First-principles data

Task: estimate the PET-OMat-S (machine-learned potential) result for Sr₃As₂ (Fdd2, #43).
Answer: enthalpy of formation -1.03 eV atom⁻¹
Measurements on Sr3As2 (phase not stated) find a formation enthalpy of -147.3 kcal/mol (298 K).

Task: estimate the TPSS result for Sr2Au6Sn (Fm-3m) (remark: doubtful: it includes the strain energy of another functional's geometry).
Answer: enthalpy of formation -0.46 eV atom⁻¹